Simulation summary

Pt5Zn [Cmmm] by DFT-r2SCAN -> calculated E_g 0.00 eV
Mn3Fe(PO4)6 [R3] by r2SCAN+U -> Mn 3d partial density of states at the Fermi level per eV per Mn atom 0.14, Fe 3d partial density of states at the Fermi level per eV per Fe atom 0.047, P 3p partial density of states at the Fermi level per eV per P atom 0.005, O 2p partial density of states at the Fermi level per eV per O atom 0.50
scandium titanium sulfide (Sc₆TiS₈) [Fm3̄m] by DFT-r2SCAN -> magnetization M 0.00 μB per atom
cesium cadmium chloride (CsCd₂Cl₅) [Cmcm] by r2SCAN+SOC -> valence-band spin splitting 0.00 meV, linear-in-k valence-band spin-splitting parameter 0.00 eV Å, conduction band spin-splitting energy 0.00 meV, CB spin-splitting coefficient α 0.00 eV Å
strontium manganese germanide (SrMn₂Ge₂) [I4/mmm] by DFT-r2SCAN -> mean Bader basin volume V_Bader of Sr 18.6 Å³, mean Bader basin volume V_Bader of Mn 15.5 Å³, mean Bader basin volume V_Bader of Ge 25.8 Å³
calcium iridium indium boride (Ca₂Ir₅InB₂) [P4/mbm] by DFT-r2SCAN -> V/N 14.8 Å³ per atom
magnesium ruthenium antimonide (MgRu₂Sb₂) [I4/mmm] by DFT-r2SCAN -> imaginary part of the interband dielectric function at 3 eV 9.7, imaginary part of the interband dielectric function at 5 eV 9.7
TlI3 [R-3m] by r2SCAN+SOC -> valence-band spin splitting 0.00 meV, linear-in-k valence-band spin-splitting parameter 0.00 eV Å, conduction band spin-splitting energy 0.00 meV, CB spin-splitting coefficient α 0.00 eV Å
silver technetium iodide (Ag₂TcI₆) [R3̄] by r2SCAN+rVV10 -> first-neighbor distance r(Tc–I) 2.74 angstrom, first-neighbor distance r(Ag–I) 2.95 angstrom
Rb2ZrTe3 [C2/c] by r2SCAN+rVV10 -> mean Bader basin volume V_Bader of Rb 31.4 Å³, mean Bader basin volume V_Bader of Zr 16.7 Å³, mean Bader basin volume V_Bader of Te 55.4 Å³
Hf-Rh-Zn compound HfRh₆Zn₅ [Cmmm] by DFT-r2SCAN -> reflectivity (450 nm) 48 %, reflectivity (550 nm) 50 %, reflectivity (633 nm) 51 %, reflectivity (650 nm) 51 %
C₁₆H₁₂Mn₃N₂O₁₆ [P1̄] by r2SCAN+rVV10 shifted to the HSE06 gap -> calculated onset energy in excess of the band gap E_g 0.02 eV, E_onset (direct absorption, α = 10/μm) 5.08 eV, α at 589 nm (direct transitions only) 0.00 per μm, limiting efficiency of a 0.5-micrometre-thick solar cell based on the direct absorption spectrum 8.3 %